First-principles data

SiBr(CH₃)₃* fragmentation step giving SiBr(CH₃)₂* + CH₃* on an Mo(110) slab
functional: rev-vdW-DF2
remark: this method missed its lab check; the path may rise further; only an estimate, as no saddle converged; further bonds break past the saddle; the top lies below the separated reactants or products
activation barrier from the adsorbed reactant: 0.32 eV
energy of the transition state relative to the gas-phase reactant: -0.51 eV